Calculated properties

Calculations on Zr3SeS5 [R3] (-0.5% biaxial strain in the (0001) plane) with rVV10 yield an atomic volume of 23.5 Å³/atom.
With MACE-MPA-0 (machine-learned potential), we obtain for GaTi4N2S [#187] a bulk elastic modulus of 169 GPa.
With HSE, we obtain for Pb3SeTe2 [#71] a unit-cell parameter a of 4.519 Å, a b of 6.421 Å, a c-axis length of 13.59 Å, a calculated density of 8.053 g/cm3, an average nearest-neighbor distance ⟨d_NN⟩ of 3.157 Å and a smallest first-neighbour distance of selenium of 3.100 Å.
With r²SCAN, we obtain for Pd2SrSiAs [#107] (same cell size and shape as SrPd2SiP) a density of states within about 0.2 eV of the Fermi energy of 0.403 states/eV per atom.